Computed values

When SnGeSi2O8 [Cmm2, orthorhombic] (biaxial ε∥ = +0.8%, (100) plane) is calculated with rigid-ion Morse (force field), the average volume per atom is 9.6 Å³/atom.